Compound, Space group, Method, Remark, Result
KInS, P21/m, DFT-PBEsol, -, hole mass (harmonic mean over directions) 0.423 m_e; shear modulus (Hill average) 12.11 GPa; Young's modulus (Hill average) 29.51 GPa; Poisson's ratio (Hill average) 0.219; longitudinal speed of sound in a polycrystal 3.065 km/s
SnBiO2Cl, I4mm, LDA (VWN), doubtful, hole mass (harmonic mean over directions) 2.694 m_e
Lu2Ti2O7, C2/m, DFT (r2SCAN), -, hole mass (harmonic mean over directions) 1.380 m_e
InGa3AlP5, R3m, DFT-PBEsol, -, hole mass (harmonic mean over directions) 0.277 m_e; shear modulus (Hill average) 45.69 GPa; Young's modulus (Hill average) 115.2 GPa; elastic constant C11 148.1 GPa; elastic constant C12 49.12 GPa
LaSc3Se4O4, C2, DFT (r2SCAN), -, hole mass (harmonic mean over directions) 0.423 m_e; highest zone-centre vibration of the computed cell 567.4 cm⁻¹
AgZn3InTe5, P1, DFT (r2SCAN), -, hole mass (harmonic mean over directions) 0.263 m_e; shear modulus (Hill average) 19.72 GPa; Young's modulus (Hill average) 51.72 GPa; Poisson's ratio (Hill average) 0.311; longitudinal speed of sound in a polycrystal 3.548 km/s
calcium selenogallate (CaGa2Se4), I422, optB88-vdW, -, hole mass (harmonic mean over directions) 0.625 m_e
BaPbCl4, P4/mmm, r2SCAN-L, -, hole mass (harmonic mean over directions) 1.594 m_e
MgHg2Cl6, C2/m, PBEsol+D3(BJ), doubtful, hole mass (harmonic mean over directions) 2.153 m_e
SrSnS2, R-3m, DFT (LDA), -, hole mass (harmonic mean over directions) 0.288 m_e
RbAg2H2F, I4/mmm, DFT (r2SCAN), -, hole mass (harmonic mean over directions) 0.261 m_e
CdAlGaSe3Te, P1, DFT (LDA), -, hole mass (harmonic mean over directions) 0.342 m_e
AlGa3O4F4, P-6m2, vdW-DF2, -, hole mass (harmonic mean over directions) 2.628 m_e; shear modulus (Hill average) 60.81 GPa; Young's modulus (Hill average) 159.4 GPa; elastic constant C11 237.7 GPa; elastic constant C12 146.4 GPa; elastic constant C13 34.04 GPa
Na3LiH4S4, P1, EV93, doubtful, hole mass (harmonic mean over directions) 1.903 m_e
KAuS2, P4/mbm, optB88-vdW, -, hole mass (harmonic mean over directions) 2.183 m_e
NaTlTeSe4, Cm, DFT (r2SCAN), doubtful, hole mass (harmonic mean over directions) 0.652 m_e
HgCd3S3Se, R3m, r2SCAN+D3(BJ), -, hole mass (harmonic mean over directions) 0.245 m_e
TiSnPtS6, P3m1, optB88-vdW, doubtful: the gap is so narrow that the bands may be inverted, hole mass (harmonic mean over directions) 1.731 m_e
Sc2CdO4, R3m, r2SCAN-L, -, hole mass (harmonic mean over directions) 1.603 m_e
In2AlGaS4, P1, MGGAC, -, hole mass (harmonic mean over directions) 0.422 m_e
TaRuP, F-43m, DFT (LDA), -, hole mass (harmonic mean over directions) 0.613 m_e
Pb3CdSTe3, R3m, optB86b-vdW, -, hole mass (harmonic mean over directions) 0.320 m_e
Sr4SSe3, Cmmm, DFT-PBEsol, -, hole mass (harmonic mean over directions) 0.425 m_e; shear modulus (Hill average) 30.46 GPa; Young's modulus (Hill average) 75.20 GPa; Poisson's ratio (Hill average) 0.234; longitudinal speed of sound in a polycrystal 4.445 km/s
Cs2TeF4Cl2, I4/mmm, SG4, -, hole mass (harmonic mean over directions) 2.858 m_e